Computed values

RPBE ΔSCF on r2SCAN+rVV10 geometries predicts that a surface Ta atom (bonded to 10 Ta, and to 2 Cl of the adsorbate; 0.1 Å above the adsorbate-free surface's top heavy atom; one of 2 alike) beside reacted MoCl5 (split into Mo (on Ta) and 5 × Cl (on Ta)) on pristine tantalum (110) substrate (adsorption density 0.81 nm⁻²) (remark: its lab check passed, but had no case like this; other products may be lower) has a Ta 4f7/2 core-level binding energy relative to EF (calibrated against one experimental peak) of 22.21 eV and a ΔBE(Ta 4f7/2) vs. the substrate peak of 0.64 eV.
PBEsol ΔSCF on r2SCAN+rVV10 geometries predicts that a surface Ta atom (bonded to 3 N, and to O and Mo of the adsorbate; level with the adsorbate-free surface's top heavy atom; one of 2 alike) beside reacted MoO2Cl2 (split into ClMo (on Ta), 2 × O (on Ta) and Cl (on Ta)) on bare θ-TaN(0001), ending in Ta (adsorption density 1.12 nm⁻²) (remark: its lab check passed, but had no case like this; the surface is metastable, as it has a lower form; its calibration, in a metal, may not carry over; other products may be lower) has a Ta 4f7/2 core-level binding energy relative to EF (calibrated against one experimental peak) of 22.63 eV.